First-principles data

Within r2SCAN, Rh2Pt3Sn in Fddd is found to have a DOS(E_F) (with SOC) of 1.02 per eV per atom.
CaPdTe in P63mc was studied in r2SCAN, where its DOS(E_F) (with SOC) equals 0.004 per eV per atom.
Within r²SCAN+rVV10, La4PTeS2 in P2/m is found to have a DOS(E_F) (with SOC) of 0.44 per eV per atom.
PdAu14Sb in Amm2 was studied in r2SCAN, where its DOS(E_F) (with SOC) equals 0.35 per eV per atom.